DFT results

(0001)-oriented α-Al<sub>2</sub>O<sub>3</sub> with a bare surface, band of the antisymmetric deformation of CH3 bonded to Si (the lower in wavenumber of 2 such; 5 modes per cell) at the reacting site after the step SiMe3Cl → SiMe3* + Cl*, slab model with a cell area of 1.4 nm²; r2SCAN+rVV10 (remark: not checked against measurements; other bonds also changed, which the equation doesn't show; the product may have lower forms); integrated IR absorption intensity per cell, polarised along the surface normal 9.2 km/mol
Ir (Fm-3m, no. 225), (111) cleavage with Mo replacing Ir atoms at the fracture plane, Γ_Mo = 3.91 nm⁻² (1 per 4 primitive 2D cells), cell charge q = 0, cleaved between atomic planes spaced by 2.22 Å; DFT (r2SCAN); tensile stress across the cleavage plane when rigidly opened by 0.25 Å 37.6 GPa; tensile stress across the cleavage plane when rigidly opened by 0.45 Å 43.8 GPa; tensile stress across the cleavage plane when rigidly opened by 0.65 Å 40.6 GPa; tensile stress across the cleavage plane when rigidly opened by 0.9 Å 32.3 GPa; tensile stress across the cleavage plane when rigidly opened by 1.4 Å 16.5 GPa; tensile stress across the cleavage plane when rigidly opened by 2.2 Å 4.61 GPa